Calculated properties

r2SCAN+rVV10 gives substitutional Se on the Cl site in sodium chromium chloride (Na₃CrCl₆) (P3̄1c) (1 in 24) (remark: doubtful: it includes the strain energy of another functional's geometry) a substitution energy E_sub of 2.9 eV. r2SCAN+SOC predicts that substitutional In on the Ga site (site 1 of 2) in gallium aluminum arsenide (Ga₂AlAs₃) (C222₁) (1 in 8) has a substitution energy E_sub of 0.3 eV.